DFT (r2SCAN) gives Cu3LaZn in I4mm a ratio of absorption cross-section to particle volume for a small sphere suspended in water at wavelengths of 400 to 700 nm of 23 μm²/μm³ and a ratio of absorption cross-section to particle volume for a small sphere suspended in water at wavelengths of 700 to 1350 nm of 3.9 μm²/μm³.

DFT (r2SCAN) predicts that Ba3CuPt8 in R3m has a ratio of absorption cross-section to particle volume for a small sphere suspended in water at wavelengths of 400 to 700 nm of 18 μm²/μm³ and a ratio of absorption cross-section to particle volume for a small sphere suspended in water at wavelengths of 700 to 1350 nm of 5.5 μm²/μm³.